Simulation summary

DFT (PBEsol) gives a neutral Fe vacancy in FeS₄Yb₂ thiospinel (28 atoms/cell) (remark: doubtful) a density of states within about 0.4 eV of the Fermi level of 2.445 states/eV per atom, a spin polarisation near the Fermi level of 56.51 %, a net spin moment of the cell of 8.034 μB and a largest spin moment on one atom of 3.229 μB.